Computed values

Compound & Space group & System & Theory & Result & expt. \\
\hline
cotunnite HfO₂ & Pnma & - & HSE06 & a 5.533 Å; unit-cell parameter b 3.318 Å; lattice parameter c 6.468 Å; ρ 11.78 g/cc; ⟨d_NN⟩ 2.135 Å & HfO2 (phase not stated): density = 10.108 g/cm³ (X-ray diffraction) \\
HgBr₂ & P3m1 & - & r²SCAN+rVV10 & a 4.036 Å; lattice parameter c 18.73 Å; ρ 6.798 g/cc; ⟨d_NN⟩ 2.822 Å & HgBr2 (Cmc21): density = 6.05 g/cm³ (298 K) \\
ordered Sn₀.₇₅Ge₀.₂₅O₂ & P-4m2 & - & r²SCAN & a 3.932 Å; lattice parameter c 9.947 Å; ρ 6.011 g/cc; ⟨d_NN⟩ 1.980 Å; shortest Sn–neighbor distance in the first coordination shell 2.032 Å; longest Sn bond length in the first coordination shell 2.099 Å & - \\
Ag₂GaBSSe₃ & P1 & - & r²SCAN & a 5.729 Å; unit-cell parameter b 5.908 Å; lattice parameter c 6.440 Å; ρ 5.584 g/cc; ⟨d_NN⟩ 2.186 Å; shortest Ag–neighbor distance in the first coordination shell 2.484 Å & - \\
Ge13C & I-4m2 & -1% biaxial strain in the (001) plane & r²SCAN & a 3.866 Å; lattice parameter c 39.04 Å; ρ 5.444 g/cc; ⟨d_NN⟩ 2.369 Å; shortest C–neighbor distance in the first coordination shell 2.194 Å; longest C bond length in the first coordination shell 2.194 Å & - \\
CuAg₂C₃N₃S₃ & Cm & under biaxial strain of +1.2% in the (001) plane & r²SCAN & a 7.173 Å; unit-cell parameter b 12.40 Å; lattice parameter c 6.048 Å; ρ 3.002 g/cc; ⟨d_NN⟩ 1.521 Å; shortest S–neighbor distance in the first coordination shell 1.658 Å & - \\
ordered ZnS₀.₅Se₀.₅ & P3m1 & - & r²SCAN & a 3.900 Å; lattice parameter c 6.411 Å; ρ 4.753 g/cc; ⟨d_NN⟩ 2.364 Å; shortest Se–neighbor distance in the first coordination shell 2.422 Å; longest Se bond length in the first coordination shell 2.456 Å & - \\
δ′-Ti₂N & - & - & r²SCAN & a 4.129 Å; lattice parameter c 8.853 Å; ρ 4.830 g/cc; ⟨d_NN⟩ 2.047 Å & a = 4.198, c = 8.591 Å (delta', ThSi2 type, 298 K, composition about 38 at.% N); Ti2N (P42/mnm): density = 4.91 g/cm³ (X-ray density) \\